DFT results

The neutral point defect Rh_Ni in orthorhombic Rh-Ni compound Rh₃Ni (Pmmm) (32-atom cell) was studied in SG4, where its DOS near EF (about ±0.4 eV) equals 1.552 states/eV per atom. Within r²SCAN, the (11-20) surface of MgNi4P2 (R-3m) (3.8 Å film) is found to have an average nearest-neighbor distance of 2.242 Å, a slab thickness between the outermost nuclei of 1.904 Å and a min. internuclear distance of 2.161 Å. Within HSE06, CaYAl2Si2 (C2/m) is found to have a DOS near EF (about ±0.4 eV) of 0.319 states/eV per atom. A neutral C interstitial in Pd3NiSb8 (R-3) (24-atom cell, from the pure elements) was studied in PBEsol, where its formation energy E_f equals 3.58 eV. Within PBEsol, the neutral point defect Oᵢ in rhombohedral iridium(VI) oxide (R3̄c) (32-atom cell, O-rich) is found to have a formation energy E_f of 2.28 eV. monoclinic LiAuP₂ (lithium gold phosphide) (C2/m) was studied in r²SCAN, where its lattice constant a equals 9.249 Å, its length of lattice vector b equals 3.263 Å and its lattice parameter c equals 5.657 Å. Within r²SCAN, the (100) surface of Ni4Cu3Al (I4/mmm) (7.2 Å film) is found to have an average nearest-neighbor distance of 2.421 Å, a slab thickness between the outermost nuclei of 5.546 Å and a min. internuclear distance of 2.390 Å. The (110) surface of TiMoN (I41md) (4.4 Å film) was studied in PBEsol, where its surface energy equals 2.98 J m-2. The (100) surface of CaAl2Se4 (I422) (7.4 Å film) was studied in GW (G₀W₀@r2SCAN), where its calculated Eg equals 5.04 eV. The point defect Hg_In (6-fold site) in trigonal Sr-In compound Sr₂In (P31m) (1 in 9) was studied in r2SCAN+D3(BJ)-ATM, where its DOS near EF (about ±0.4 eV) equals 0.868 states/eV per atom. Within PBEsol, the (100) face of tetragonal Ti₂VC₃ (titanium vanadium carbide) (I4/mmm) (9.0 Å film) is found to have a surface energy of 3.69 J m-2. Within r2SCAN+rVV10, the point defect Ta_Sn (site 1 of 2) in trigonal TiSn₂PtSe₈ (titanium tin platinum selenide) (P3m1) (1 in 6) is found to have a lattice constant a of 3.738 Å, a lattice parameter c of 23.76 Å, an avg. dopant–NN distance (6 neighbors) of 2.586 Å and a ΔV_atom/V_atom of -0.722 %. Within HSE06, the (100) face of tetragonal Ag₂KSbSe₄ (I4̄2m) (7.0 Å film) (remark: doubtful: the cells may differ in a second way, such as a distortion that only some of them made, so their differences needn't come from the stated change) is found to have a calculated Eg of 1.93 eV. Within HSE06, the (100) surface of Mg2HfGa5 (I4/mmm) (4.0 Å film) (remark: doubtful: it includes the strain energy of another functional's geometry) is found to have a surface energy of 1.03 J m-2. trigonal tantalum digermanide (P3₂12) was studied in r2SCAN+SOC, where its DOS near EF (about ±0.4 eV) equals 0.299 states/eV per atom. Within SevenNet-0 (machine-learned potential), CaIn2PbBr6 (R3) is found to have an isotropic shear modulus μ (Hill approximation) of 5.16 GPa, a modulus of elasticity (Hill average) of 14.36 GPa, an elastic stiffness c11 of 32.73 GPa, an elastic stiffness c12 of 23.55 GPa, an elastic stiffness c13 of 18.37 GPa and an elastic stiffness c33 of 22.04 GPa. Within r2SCAN+SOC, the point defect Pb_Ga in hexagonal Hf-Ru-Ga compound Hf₆RuGa₂ (P6̄2m) (1 in 6) is found to have an energy of substitution of 0.70 eV. Within PBEsol, the (110) surface of Fe4Al3Si (P4/mmm) (7.9 Å film) is found to have an average nearest-neighbor distance of 2.412 Å, a slab thickness between the outermost nuclei of 6.506 Å and a min. internuclear distance of 2.329 Å. orthorhombic Zn₂MgS₂Se (Imm2) was studied in r2SCAN+D3(BJ), where its ΔHf equals -1.16 eV per atom. Within HSE06, Br substituting for S (site 1 of 3) in LiBa2GaS4 (P21/m) (1 in 16) is found to have a lattice constant a of 7.195 Å, a length of lattice vector b of 7.011 Å, a lattice parameter c of 8.441 Å, an avg. dopant–NN distance (2 neighbors) of 2.766 Å and a ΔV_atom/V_atom of 1.978 %. Within r²SCAN, Ta3NbRu2 (Amm2) is found to have an avg. distance from Nb to its 14 NNs of 2.966 Å. Within GAM, Sb substituting for Cu in stannite Cu2ZnSiTe4 (I-42m) (1 in 8) is found to have a calculated max. energy gap near EF of 0.232 eV and a calculated ε(lowest unoccupied) − ε(highest occupied) of 0.000 eV. Measurements on undoped Cu2ZnSiTe4 (stannite, I-42m) find a band gap of 1.47 eV (300 K, direct). The neutral point defect Te_Cd (next to 4 Se) in trigonal ordered Cd₀.₅Hg₀.₅Se₀.₅Te₀.₅ (P3m1) (32-atom cell, from the pure elements) was studied in MACE-MPA-0 (machine-learned potential), where its formation energy E_f equals 1.95 eV. hexagonal Cd-Y-Au-Ag compound Cd₃Y₃Au₂Ag (P6̄2m) was studied in HSE06, where its volume per atom equals 22.9 Å³/atom.